Simulation summary

Formula  System  Functional  Remark  Base-10 log of the elementary-step rate constant, in s⁻¹, from the adsorbed initial state at 300 °C  Base-10 log of the elementary-step rate constant, in s⁻¹, from the adsorbed initial state at 400 °C
α-cristobalite SiO$_2$(101) slab with 4.9 single Si–OH groups per square nanometer of surface  reaction O-SiHCl2* + H2O2 → O-SiCl2(OH)* + H2O (oxidant's insertion; following O-H* + SiHCl3 → O-SiHCl2* + HCl; the grafted Si is bonded to one O of the surface), calculated in a cell of 1.63 square nanometers  transition-state theory on rev-vdW-DF2//r2SCAN+rVV10  not checked against measurements; a lower path may exist  6.8  7.5